{"compound": "reaction Ru(dmbd)(CO)3* → Ru(dmbd)(CO)2* + CO* on Ru(10-15) precovered with 5.9 CO per nm²", "system": "1.69 nm² cell, dmbd: 2,3-dimethylbutadiene", "method": "rev-vdW-DF2", "remark": "this method missed its lab check on clean surfaces' barriers; any barrier to entering the layer is left out; no saddle, and the path may rise further", "E_max(proposed path) − E(gas-phase reactant) [eV]": -4.06}
{"compound": "zinc-blende GaAs", "space_group": "F-43m", "system": "Ga on As's site next to Ga on As's site, charge +1, spin 1/2, about Cs symmetry, nucleus: As with 4 Ga at 2.45 to 2.47 Å, 3.39 Å from the atom with the most spin, mean of 2 alike", "method": "HSE06", "remark": "the ground state is unsure; the isotropic part lacks core polarization; in a test radical the isotropic part was over 25% off the all-electron value", "isotropic part of the ⁷⁵As hyperfine interaction [MHz]": 47.3, "⁷⁵As anisotropic hyperfine constant b (A∥ = a + 2b) [MHz]": 22.8}
{"compound": "cubic indium(III) phosphide", "space_group": "F4̄3m, cubic", "system": "vacancy–sulfur complex (V_P–S_P), charge +1, spin 1/2, about C1 symmetry, nucleus: S with 3 In at 2.58 to 2.61 Å, part of the defect, 6.27 Å from the atom with the most spin", "method": "r2SCAN on HSE06 geometries", "remark": "this charge is never the stable one; the isotropic part lacks core polarization", "isotropic component of the sulfur-33 hyperfine interaction [MHz]": 24.5, "³³S axial hyperfine coupling constant b (where A∥ = a + 2b) [MHz]": 1.10}
{"compound": "H/Si(100)-(2×1) with one H at each end of every dimer", "system": "reaction Si-H* + TaCl5 → Si-Cl* + TaHCl4 (ligand's swap with surface hydrogen), 1.18 nm² supercell", "method": "RPBE//r2SCAN+rVV10", "remark": "not checked against measurements", "reaction barrier with respect to the adsorbed initial state [eV]": 1.01, "TS energy relative to isolated reactants [eV]": 1.40, "Ea,rev (from adsorbed products) [eV]": 0.45, "overall Ea (max. rise from any state to a later state, incl. desorption) [eV]": 1.40}
{"compound": "2H-MoTe2", "space_group": "P63/mmc", "system": "interstitial Fe", "method": "HSE06", "remark": "a lower state may be missing; this method missed its lab check on levels", "ZPL energy for electron capture by the +1 charge state [eV]": 0.77, "Franck–Condon relaxation energy on electron trapping by the +1 charge state [eV]": 0.03, "Eem (radiative e⁻ capture, initial charge +1) [eV]": 0.74, "emission FWHM at room temperature for electron capture in charge state +1 [eV]": 0.09}
{"compound": "Ni_4/TiO₂(110) (rutile, clean surface)", "system": "lowest total energy among the structures sampled, no cluster-surface reaction", "method": "rev-vdW-DF2", "remark": "the same calculation in r2SCAN+rVV10 missed its lab check; the program warned about an electronic state; depends on the slab's thickness", "mean adsorption energy per atom relative to free atoms (positive = exothermic) [eV]": 3.25}
{"compound": "first transition state in the aqueous cleavage of the Si-O bond of Si(OH)3-OTi(OH)3 (a cluster model of a silicate of Ti) by HF with H3O⁺", "system": "3 further explicit waters, etchant at 1 mol/L, its parts already together, associative path; at this point: Si-F forms and H transfer", "method": "B3LYP-D4/C-PCM", "Si–O distance to the leaving group [Å]": 1.651, "abs(ν_imag) [1/cm]": 194, "forming Si–F bond distance [Å]": 2.210, "angle between the forming bond and the leaving-group bond [deg]": 82}
{"compound": "C54-TiSi₂(001), restructured from the clean surface, after adsorbing 0.6 O per nm²", "system": "1.57 nm² surface cell", "method": "RPBE//r2SCAN+rVV10", "remark": "a rebuilt layer, which a real surface needn't reach", "electron work function [eV]": 4.31, "change in work function from the unmodified surface [eV]": 0.01}
{"compound": "hexagonal tungsten carbide", "space_group": "P6̄m2, hexagonal", "system": "rhenium at an interstitial site", "method": "r2SCAN", "remark": "not checked against measurements", "Re defect formation energy (reference: elemental bulk Re) [eV]": 11.62}
{"compound": "reaction Co(acac)3* → Co(CH3C(O)CHC(CH2)O)(acac)2* + H* on Co/Si-terminated CoSi(100) precovered with 14.1 Si per nm²", "system": "1.56 nm² cell, acac: acetylacetonate", "method": "rev-vdW-DF2", "remark": "this method missed its lab check on clean surfaces' barriers; the surface itself rearranges", "reaction barrier measured from the adsorbed reactant [eV]": 1.08, "transition-state energy relative to the gas-phase reactant [eV]": 0.26, "ΔEa,app (covered − clean), with gas-phase reference states [eV]": 1.70}
{"compound": "a-InGaO (In:Ga = 2:1)", "system": "O atom (bonded to 2 In and 1 Ga; 3.97 Å from the defect) at an O vacancy holding one H (charge +1; as H on metal; the missing O was bonded to 4 In; nearest metals In at 2.1 Å, In at 2.1 Å, In at 2.4 Å, In at 2.5 Å and Ga at 3.4 Å)", "method": "HSE06 on r2SCAN geometries", "remark": "such values missed their lab check; a learned potential made the glass", "NQCC C_Q for ¹⁷O [MHz]": 5.26}
{"compound": "Ga₂O₃ in the amorphous state", "system": "Ga atom (bonded to 4 O; to 5 O without the defect; 2.22 Å from the defect) at an O vacancy holding one H (charge +1; as H on metal; the missing O was bonded to 3 Ga; nearest metals Ga at 1.9 Å, Ga at 2.2 Å, Ga at 2.2 Å, Ga at 3.2 Å and Ga at 3.4 Å)", "method": "HSE06 on r2SCAN geometries", "remark": "such values missed their lab check; a learned potential made the glass", "⁷¹Ga quadrupolar coupling constant C_Q [MHz]": 53.6}